First-principles data

Formula & System & Method & Remark & Hf 4f7/2 XPS peak position on a binding-energy scale zeroed at the adsorbate-free surface's vacuum level and calibrated with one measured line [eV] \\
\hline
hydroxylated monoclinic HfO2(-111), with 2.3 terminal OH and 2.3 bridging OH per nm² & surface Hf atom (bonded to 6 O and H, and to C of the adsorbate; 1.8 Å below the adsorbate-free surface's top heavy atom) beside intact adsorbed AlMe2(OiPr), coverage 0.76 per nm² & PBEsol ΔSCF on r²SCAN+rVV10 geometries & its lab check passed, but had no case like this; its calibration, in a metal, may not carry over; less sure for a transition metal in a compound & 21.05 \\